WC run on InAlP2 [I-42d], (110) surface, 4.0 Å film (remark: doubtful: it includes the strain energy of another functional's geometry) finished: surface energy = 0.7 J/m2
MACE-MPA-0 (machine-learned potential) run on InNiO₃(001) slab [Pnma], 10.2 Å film finished: surface energy = 1.3 J/m2
TM run on MgZn₂O₃(112̄0) slab [P3̄m1], 9.0 Å film (remark: doubtful: it includes the strain energy of another functional's geometry) finished: surface energy = 2.0 J/m2
GGA-PBEsol run on rock-salt lead polonide(110) slab, 11.6 Å film finished: surface energy = 0.4 J/m2
SevenNet-0 (machine-learned potential) run on Sc₂Si₃(100) slab [Fdd2], 9.0 Å film finished: surface energy = 1.0 J/m2
r²SCAN run on WRh₃(101̄1) slab [P6₃/mmc], 6.4 Å film finished: surface energy = 3.0 J/m2
GGA-PBEsol run on BaCo₆As₄(101) slab [I4/mmm], 11.2 Å film finished: surface energy = 1.5 J/m2
GGA-PBEsol run on Cs₂LiCrBr₆(101̄0) slab [P3̄m1], 19.3 Å film finished: surface energy = 0.1 J/m2
PET-OMat-S+D3(BJ) (machine-learned potential) run on ordered In₀.₂Ga₀.₈P₀.₈As₀.₂(112̄0) slab [R3m], 3.9 Å film finished: surface energy = 0.7 J/m2
r2SCAN+SOC run on CaTi₂Ir₂(100) slab [I4/mmm], 4.2 Å film (remark: doubtful: it includes the strain energy of another functional's geometry) finished: surface energy = 1.7 J/m2
r²SCAN run on IrSbAs(001) slab [P2₁/c], 5.9 Å film finished: surface energy = 1.2 J/m2
r²SCAN run on MgSc₂Au₄In(112̄0) slab [R3̄m], 9.4 Å film finished: surface energy = 1.1 J/m2